Relaxed structures from a DFT study of F on O's site next to a vacancy of O in La2O3 (P-3m1); on the O site with 6 La at a mean 2.73 Å and the O site with 4 La at a mean 2.39 Å

They can include metastable forms, forms that only their symmetry keeps from distorting, and reference structures, such as a clean host or a free molecule. Many lattices were held, and may come from another functional. Learned potentials proposed many of the starting structures, and made any amorphous part.

A supercell with the defect (1 F, 48 La and 70 O atoms, charge -2, net moment 3 μB), relaxed in HSE06:
119
Lattice="0 13.6321 0 11.8057 -6.816 0 0 -6.816 -12.254" pbc="T T T"
O 9.751 -10.139 -12.212
O 4.029 -6.908 -12.165
O 7.899 -6.794 -12.219
O 11.804 -6.654 -12.181
O 5.9 -3.435 -12.229
O 9.842 -3.39 -12.228
O 2.054 -3.323 -12.211
O 7.78 -0.091 -12.166
O 3.91 0.021 -12.22
O 1.963 3.426 -12.23
O 5.905 3.379 -12.227
F 0.002 6.618 -12.23
La 9.823 -7.923 -10.754
La 3.925 -4.544 -10.767
La 0 -4.429 -10.797
La 1.983 -1.108 -10.753
La 7.881 2.273 -10.768
La 5.904 -7.958 -10.742
La 7.856 -4.568 -10.719
La 9.767 -1.188 -10.72
La 5.901 -1.143 -10.741
La 3.951 2.248 -10.719
La 0 2.274 -10.715
La 2.038 5.628 -10.72
O 1.917 -5.7 -10.181
O 9.889 1.116 -10.181
O 7.875 -9.088 -10.072
O 5.9 -5.685 -10.072
O 3.931 -2.272 -10.073
O 7.858 -2.306 -10.052
O 0 -2.226 -10.101
O 5.907 1.131 -10.071
O 3.947 4.51 -10.051
O 0 4.579 -10.077
O 9.827 -5.655 -10.036
O 1.979 1.161 -10.037
O 5.903 -7.958 -8.309
O 9.833 -7.936 -8.302
O 3.904 -4.558 -8.339
O 7.852 -4.561 -8.275
O 0 -4.507 -8.34
O 1.972 -1.121 -8.304
O 5.902 -1.142 -8.308
O 9.821 -1.135 -8.319
O 0 2.29 -8.258
O 3.954 2.255 -8.275
O 7.901 2.258 -8.338
O 1.985 5.682 -8.319
La 3.931 -2.272 -7.652
La 9.867 1.143 -7.688
La 7.874 4.544 -7.652
La 1.938 7.959 -7.687
La 5.879 -5.698 -7.644
La 9.823 -5.675 -7.613
La 7.859 -2.284 -7.618
La 0 -2.244 -7.644
La 1.983 1.14 -7.612
La 5.927 1.118 -7.644
La 3.947 4.532 -7.618
La 0 4.569 -7.635
O 7.825 -6.849 -6.168
O 1.963 -3.434 -6.155
O 9.727 -3.341 -6.157
O 3.977 -0.035 -6.17
O 7.849 0.011 -6.151
O 9.844 3.382 -6.154
O 2.079 3.474 -6.156
O 3.959 6.826 -6.15
O -0.001 6.881 -6.244
O 5.856 -3.401 -6.144
O 0.002 -0.115 -6.138
O 5.95 3.415 -6.144
La 0 9.043 -4.653
La 9.882 -7.951 -4.587
La 3.923 -4.542 -4.615
La 7.864 -4.504 -4.605
La 9.799 -1.171 -4.599
La 1.924 -1.134 -4.588
La 5.86 -1.116 -4.61
La 0 2.281 -4.601
La 3.941 2.312 -4.604
La 7.884 2.274 -4.615
La 2.007 5.645 -4.598
La 5.946 5.701 -4.611
O 9.753 -5.711 -4.072
O 2.053 1.106 -4.07
O 0 4.632 -4.091
O 7.804 -2.241 -3.965
O 5.919 1.145 -3.962
O 9.837 1.131 -3.976
O 4.002 4.575 -3.964
O 1.969 7.947 -3.976
O 5.887 7.961 -3.961
O 0 11.281 -3.961
O 3.915 -2.273 -3.948
O 7.891 4.544 -3.948
O 7.825 -4.576 -2.163
O 5.911 -1.135 -2.158
O 9.849 -1.087 -2.165
O 3.981 2.239 -2.162
O 7.882 2.273 -2.164
O 1.957 5.729 -2.165
O 5.895 5.681 -2.158
O 0 9.088 -2.196
O 3.924 9.089 -2.164
O 1.985 -1.136 -2.125
O 9.821 5.679 -2.125
La 9.873 -5.602 -1.642
La 1.932 1.215 -1.641
La 0 4.445 -1.617
La 0.001 11.335 -1.578
La 3.948 -2.262 -1.51
La 7.931 -2.3 -1.539
La 5.927 1.123 -1.515
La 9.857 1.141 -1.518
La 3.876 4.516 -1.538
La 7.857 4.555 -1.51
La 5.879 7.938 -1.515
La 1.949 7.957 -1.518

A supercell with the defect (1 F, 48 La and 70 O atoms, charge -2, net moment 1 μB), relaxed in HSE06:
119
Lattice="0 13.6321 0 11.8057 -6.816 0 0 -6.816 -12.254" pbc="T T T"
O 9.751 -10.138 -12.202
O 4.013 -6.899 -12.172
O 7.902 -6.797 -12.222
O 11.799 -6.674 -12.179
O 5.91 -3.431 -12.225
O 9.837 -3.396 -12.217
O 2.047 -3.33 -12.219
O 7.788 -0.086 -12.171
O 3.913 0.028 -12.217
O 1.966 3.429 -12.23
O 5.9 3.382 -12.222
F 0.003 6.622 -12.224
La 11.803 -11.248 -10.799
La 9.826 -7.927 -10.753
La 3.925 -4.544 -10.769
La 1.98 -1.107 -10.755
La 7.881 2.274 -10.765
La 5.905 -7.96 -10.741
La 7.857 -4.565 -10.719
La 11.803 -4.542 -10.713
La 9.768 -1.191 -10.716
La 5.9 -1.142 -10.742
La 3.952 2.25 -10.719
La 2.038 5.63 -10.719
O 1.916 -5.698 -10.18
O 9.888 1.112 -10.177
O 7.872 -9.087 -10.07
O 5.898 -5.686 -10.075
O 3.929 -2.271 -10.077
O 0.002 -2.232 -10.097
O 5.908 1.131 -10.069
O 3.949 4.513 -10.051
O 0.001 4.575 -10.076
O 9.827 -5.656 -10.035
O 7.857 -2.303 -10.047
O 1.977 1.161 -10.04
O 5.904 -7.957 -8.309
O 9.837 -7.94 -8.3
O 3.905 -4.557 -8.341
O 7.851 -4.558 -8.274
O -0.001 -4.509 -8.336
O 1.969 -1.119 -8.303
O 5.901 -1.142 -8.307
O 9.821 -1.141 -8.315
O -0.001 2.288 -8.255
O 3.954 2.256 -8.275
O 7.901 2.258 -8.336
O 1.986 5.683 -8.318
La 3.928 -2.272 -7.653
La 9.866 1.139 -7.685
La 7.874 4.544 -7.651
La 1.941 7.959 -7.686
La 5.878 -5.697 -7.646
La 9.821 -5.677 -7.614
La 7.856 -2.283 -7.617
La 0.001 -2.249 -7.645
La 1.983 1.142 -7.612
La 5.926 1.12 -7.642
La 3.948 4.534 -7.617
La 0.003 4.567 -7.631
O 7.83 -6.848 -6.17
O 1.966 -3.431 -6.159
O 3.969 -0.037 -6.167
O 7.851 0.009 -6.154
O 11.802 0.057 -6.238
O 9.846 3.381 -6.151
O 2.077 3.475 -6.158
O 3.96 6.83 -6.156
O 11.803 -6.906 -6.13
O 5.855 -3.398 -6.145
O 9.747 -3.36 -6.149
O 5.952 3.417 -6.149
La 0 9.043 -4.651
La 9.884 -7.952 -4.586
La 3.923 -4.542 -4.616
La 7.866 -4.504 -4.602
La 11.804 -4.538 -4.592
La 9.805 -1.17 -4.597
La 1.931 -1.131 -4.586
La 5.86 -1.116 -4.61
La 3.937 2.318 -4.599
La 7.884 2.273 -4.616
La 2.008 5.639 -4.594
La 5.951 5.704 -4.612
O 9.744 -5.718 -4.058
O 11.803 -2.19 -4.078
O 2.049 1.105 -4.06
O 7.809 -2.239 -3.968
O 5.92 1.143 -3.966
O 9.838 1.129 -3.974
O 4.012 4.582 -3.968
O 1.969 7.948 -3.979
O 5.888 7.963 -3.962
O 0.006 11.282 -3.963
O 3.916 -2.272 -3.946
O 7.892 4.542 -3.949
O 7.818 -4.573 -2.161
O 5.915 -1.138 -2.158
O 9.857 -1.089 -2.163
O 4.002 2.24 -2.161
O 7.885 2.272 -2.166
O 1.965 5.745 -2.161
O 5.897 5.682 -2.158
O -0.001 9.09 -2.193
O 3.924 9.091 -2.166
O 1.989 -1.13 -2.124
O 9.822 5.669 -2.123
La 9.854 -5.615 -1.633
La 1.942 1.222 -1.639
La 0.01 4.446 -1.616
La 0.006 11.339 -1.578
La 3.95 -2.26 -1.509
La 7.936 -2.299 -1.537
La 5.932 1.121 -1.517
La 9.857 1.139 -1.517
La 3.875 4.516 -1.543
La 7.854 4.551 -1.51
La 5.875 7.939 -1.514
La 1.953 7.962 -1.519
